Calculated properties

Zr2O in P-31m, trigonal by LDA (remark: doubtful: the average over energy may be far from the value at the Fermi level itself, and can even change the other way) => density of states within about 0.4 eV of the Fermi level 0.545 states/eV per atom